DFT results

Compound, Symmetry, Case, Method, Remark, Result
3R-MoSe2, R3m, "sheet, 4 layers", SCAN, doubtful, electron affinity 4.2 eV
Fe3Ga, -, "(111)-oriented film, ca. 8 Å thick", DFT (PBE), -, unit-cell edge length a 5.180 Å; average nearest-neighbor distance 2.523 Å; thickness d from the bottommost to the topmost atom 6.806 Å
hexagonal Ru3Ga, #194, "(0001) face, film thickness 6.5 Å", BLYP, -, calculated bandgap 0.0 eV
B1 NaBr, -, "(110) face, film thickness 16.7 Å", DFT (PBEsol), -, ionization potential 6.0 eV
tetragonal Fe2CuNi, #123, "(110) face, film thickness 3.6 Å", PET-OMat-S (machine-learned potential), -, surface energy γ 2.2 J/m^2
orthorhombic In3GaAs3P, #38, -, DFT (PBEsol), -, incompressibility 60 GPa
MnP-type MoAs, Pnma, "(001) surface, 6.4 Å film", DFT (PBE), doubtful: it includes the strain energy of another functional's geometry, surface energy γ 1.8 J/m^2
monoclinic Ti6GaAl5, #12, -, PET-MAD-S 1.6 (machine-learned potential), -, incompressibility 114 GPa